{"formula": "amorphous Ga-Zn mixed oxide with a molar Ga-to-Zn ratio of 2:1", "case": "Ga atom (with a share of the trapped electrons; neighbours O at 1.89, 1.89 and 1.92 Å; nearest metal Ga at 2.51 Å; 1.46 Å from the defect) at an O vacancy (charge 0; the missing O was bonded to 2 Ga and 1 Zn; nearest metals Ga at 1.5 Å, Ga at 1.6 Å, Zn at 3.3 Å, Ga at 3.3 Å and Ga at 3.5 Å)", "xc": "DFT-r2SCAN", "remark": "a learned potential made the glass", "n_s(defect) − n_s(no defect) within the same atom's sphere": 0.08}
{"formula": "amorphous Ga-Zn mixed oxide with a molar Ga-to-Zn ratio of 5:1", "case": "Ga atom (with a share of the trapped electrons; neighbours O at 1.86, 1.93 and 1.94 Å; nearest metal Ga at 2.51 Å; 2.6 Å from the defect) at interstitial H (charge -1; as a hydroxyl; nearest metals Zn at 2.5 Å, Ga at 2.5 Å, Ga at 2.5 Å, Ga at 2.6 Å and Ga at 2.8 Å)", "xc": "DFT-r2SCAN", "remark": "a learned potential made the glass; metals trap two of the electrons; includes a lasting rearrangement of the glass", "n_s(defect) − n_s(no defect) within the same atom's sphere": 0.09}